First-principles data

Q: What does AMSET without the carriers' screening of phonons (r²SCAN's bands fitted to HSE06's, with spin-orbit coupling) give for Na$_2$ZrS$_3$ [C2/m]?
A: The electron mobility at 600 K (AMSET) is 5 cm²/Vs, the AMSET-calculated power factor (PF) at 600 K, maximised over electron concentration is 4.2 μW/(cm K²), the AMSET-predicted Seebeck coefficient α at 600 K for 10¹⁹ cm⁻³ electron doping is -412 μV K⁻¹, the peak n-type ZT at 600 K with an assumed lattice thermal conductivity is 0.22, the AMSET-calculated n-type mobility at 600 K along the axis with the second-highest mobility is 5 cm²/Vs and the Fröhlich scattering rate for electrons in the pristine material at 600 K is 362.0 per ps.